Calculated properties

r2SCAN+rVV10 predicts that anatase TiO2 with 3 Ta for Ti and 1 Li for Ti in 16 formula units (lowest arrangement found, stress-free, space group Pmm2) (remark: not checked against measurements) has a mean bond distance around Ti of 1.947 Å, an effective number of neighbours coordinating titanium of 5.9, a mean bond distance around Ta of 1.961 Å, an effective number of neighbours coordinating tantalum of 5.8, a mean bond distance around Li of 2.037 Å and an effective number of neighbours coordinating lithium of 5.6.
r2SCAN+rVV10 predicts that α-PbO2-type TiO2 with 1 In for Ti and 1 Cl for O in 16 formula units (lowest arrangement found, stress-free, space group P1) (remark: not checked against measurements; the α-PbO2-type cell's phonons weren't tested) has a mean bond distance around Ti of 1.934 Å, an effective number of neighbours coordinating titanium of 5.2, a mean bond distance around In of 2.145 Å and an effective number of neighbours coordinating indium of 5.9.
r2SCAN+rVV10 gives Gd-doped anatase TiO2 with 1 Gd on the Ti sublattice and 1 H at interstitial sites per 16 f.u. (Pm-symmetry configuration, lowest in energy of those found, stress σ = 0) (remark: not checked against measurements) a mean bond distance around Ti of 1.944 Å, a shortest Ti bond length of 1.809 Å, an effective number of neighbours coordinating titanium of 5.8, a largest deviation of Ti from its ideal lattice site of 0.19 Å, a mean bond distance around Gd of 2.205 Å and a shortest Gd bond length of 2.141 Å.
r2SCAN+rVV10 predicts that SrTiO3 (perovskite, 8 f.u. cell, 6 Ca in place of Sr, 6 Zr in place of Ti) (single quasirandom supercell with P1 symmetry at zero stress) (remark: not checked against measurements) has a mean bond distance around Ti of 1.952 Å, a shortest Ti bond length of 1.828 Å, an effective number of neighbours coordinating titanium of 5.3, a largest deviation of Ti from its ideal lattice site of 0.16 Å and a largest deviation of O from its ideal lattice site of 0.71 Å.
r2SCAN+rVV10 gives perovskite CaTiO3 with 1 Bi for Ca and 1 Li for Ca in 8 formula units (lowest arrangement found, stress-free, space group Pm) (remark: not checked against measurements) a mean bond distance around Ti of 1.945 Å, a shortest Ti bond length of 1.841 Å, an effective number of neighbours coordinating titanium of 5.7, a largest deviation of Ti from its ideal lattice site of 0.18 Å and a largest deviation of O from its ideal lattice site of 0.53 Å.
r2SCAN+rVV10 gives rutile TiO2 with 1 Sc for Ti and 1 Sb for Ti in 16 formula units (lowest arrangement found, stress-free, space group Fmm2) (remark: not checked against measurements; its symmetry isn't settled) a mean bond distance around Ti of 1.956 Å, a shortest Ti bond length of 1.854 Å, an effective number of neighbours coordinating titanium of 5.9, a largest deviation of Ti from its ideal lattice site of 0.07 Å, a mean bond distance around Sb of 1.971 Å and a shortest Sb bond length of 1.969 Å.
r2SCAN+rVV10 gives α-PbO2-type TiO2 with 1 Y for Ti and 1 Cl for O in 16 formula units (lowest arrangement found, stress-free, space group P1) (remark: not checked against measurements; the α-PbO2-type cell is partly reconstructed; the α-PbO2-type cell's phonons weren't tested) a mean bond distance around Ti of 1.929 Å, an effective number of neighbours coordinating titanium of 5.1, a mean bond distance around Y of 2.250 Å and an effective number of neighbours coordinating yttrium of 6.